DFT results

With optB88-vdW, we obtain for C4H4I2ZnN2 (Imma, No. 74) (at a pressure of 1.5 GPa) a hole effective mass (harmonic mean over directions) of 0.580 m₀.

With DFT-HSE06, we obtain for Ni3Ag2IrCu9 (Cm) a D(E) averaged from about 0.4 eV below to about 0.4 eV above E_F of 0.272 states/eV per atom, a spin polarization near E_F of -7.66 % and a largest atomic spin magnetic moment of 0.928 μ_B.